Computed values

Ho4H9 (I4/mmm, tetragonal)
functional: r²SCAN
remark: 4f moments left out
net magnetic moment: 0.00 μB per atom

monoclinic digallium triselenide
functional: optB86b-vdW
net magnetic moment: 0.00 μB per atom

LiMnN2 (I-42d)
functional: r²SCAN
net magnetic moment: 0.00 μB per atom

Ag2InGaS4 (I-4, tetragonal)
functional: HSE06+D3
net magnetic moment: 0.00 μB per atom

NbPd6Au (P4/mmm, tetragonal)
functional: r²SCAN
net magnetic moment: 0.00 μB per atom

Co3O4 (Fd-3m)
functional: r²SCAN
net magnetic moment: 0.00 μB per atom

PtSiSb (Pbca)
functional: r²SCAN
net magnetic moment: 0.00 μB per atom

Sr(SH)I (Pnma, orthorhombic)
functional: HSE06+D3
net magnetic moment: 0.00 μB per atom

NiAs-type nickel bismuthide (P63/mmc, hexagonal)
functional: r²SCAN
net magnetic moment: 0.00 μB per atom

Fe8Co2Ge (C2/m, monoclinic)
functional: r²SCAN
net magnetic moment: 2.21 μB per atom

cobalt(II) niobate (CoNb2O6) (P42/mnm, tetragonal)
functional: r²SCAN
net magnetic moment: 0.00 μB per atom

AgCuCdSiS4 (I-4, tetragonal)
functional: r²SCAN
net magnetic moment: 0.00 μB per atom

Na3HgF6 (R3, rhombohedral)
functional: vdW-DF-cx
remark: the magnetic order is undecided
net magnetic moment: 0.10 μB per atom

La7In3N2 (Cmmm, orthorhombic)
functional: r2SCAN+rVV10
net magnetic moment: 0.00 μB per atom

spinel MgRh2O4 (Fd-3m)
functional: r2SCANh
net magnetic moment: 0.00 μB per atom

Sr3Hg2In9 (Immm, orthorhombic)
functional: r²SCAN
net magnetic moment: 0.00 μB per atom

LiMnVF6 (P42nm)
functional: HSE06
remark: the magnetic order is undecided
net magnetic moment: 0.33 μB per atom

Rb2PO3 (C2/m, monoclinic)
functional: r2SCAN+rVV10
net magnetic moment: 0.00 μB per atom

La2Cd6Sn3 (P-62m, hexagonal)
functional: r²SCAN
net magnetic moment: 0.00 μB per atom

Hg2CdTe2Se (Cmc21, orthorhombic)
functional: r2SCANh
net magnetic moment: 0.00 μB per atom

delafossite copper scandium oxide (R-3m, rhombohedral)
functional: r2SCAN+U
net magnetic moment: 0.00 μB per atom

Zr2TaTe6 (C2/m, monoclinic)
functional: rev-vdW-DF2
net magnetic moment: 0.00 μB per atom

LuAuO2 (P63/mmc)
functional: r²SCAN
net magnetic moment: 0.00 μB per atom

La2MgN2 (I4/mmm, tetragonal)
functional: optB86b-vdW
net magnetic moment: 0.00 μB per atom